Calculated properties

Q: What does RPBE ΔSCF on r2SCAN+rVV10 geometries give for a surface Co atom (bonded to 9 Co, and to W of the adsorbate; level with the adsorbate-free surface's top heavy atom) beside the adsorbed product of the step WF5* → WF4* + F* (earlier: WF6 dissociates at its bond to F) on pristine Co(0001) (adsorbate coverage of 1.19 per nm²) (remark: its lab check passed, but had no case like this; the product may have lower forms; about the mean of a spin-split line)?
A: The Co 2p3/2 chemical shift referenced to the substrate's own Co 2p3/2 line is 0.43 eV.

Task: estimate the r2SCAN ΔSCF on r2SCAN+rVV10 geometries result for a Co atom (bonded to 5 C and Co; one of 2 alike) of intact adsorbed dicobalt hexacarbonyl tert-butylacetylene on monoclinic HfO2(-111) hydroxylated to 2.3 bridged and 2.3 terminal OH groups/nm² (adsorbate coverage of 0.76 per nm²) (remark: not checked against measurements; less sure, as electrons probably drifted into a level that the hole pulls down; less sure for a transition metal in a compound).
Answer: core-level Co 2p3/2 binding-energy shift (relative to Co bonded to 5 C and Co in gaseous CCTBA) -0.27 eV and final-state (screening) part of the Co 2p3/2 shift (relative to Co bonded to 5 C and Co in gaseous CCTBA) -0.97 eV